Q: What does DD-r2SCAN give for a beryllium substitutional on hafnium (BeHf) in monoclinic HfO2 (μ_tot(q = 0) = 0 μB, μ_tot(q = -1) = 1 μB, q = 0 in a metastable atomic configuration) (remark: it has rearranged away from the named sites; the same atoms are lower as another defect; one charge is never the lowest (negative U))?
A: The mass-weighted atomic displacement between the relaxed 0 and -1 charge states is 5.15 amu^½ Å and the max. atomic displacement, 0/-1 is 0.50 Å.

Task: estimate the r2SCAN result for substitutional gallium next to interstitial carbon (Ga(Si)–C(i)) in Si (μ_tot(q = 0) = 1 μB, μ_tot(q = -1) = 0 μB, q = -1 in a metastable atomic configuration).
Answer: mass-weighted atomic displacement between the relaxed 0 and -1 charge states 0.67 amu^½ Å and max. atomic displacement, 0/-1 0.03 Å

Task: estimate the DD-r2SCAN result for P on C's site next to a vacancy of Si in 4H-SiC (P63mc) (on the hexagonal site of Si and the quasi-cubic site of C, net spin 0 μB at charge -1 and 1 μB at charge -2, in a metastable form at charge -2) (remark: the same atoms are lower as another defect).
Answer: mass-weighted atomic displacement between the relaxed -1 and -2 charge states 1.99 amu^½ Å and max. atomic displacement, -1/-2 0.28 Å

Task: estimate the HISS result for interstitial Pt in wurtzite GaN (P63mc) (net spin 1 μB at charge +1 and 0 μB at charge 0).
Answer: mass-weighted atomic displacement between the relaxed +1 and 0 charge states 3.47 amu^½ Å and max. atomic displacement, +1/0 0.20 Å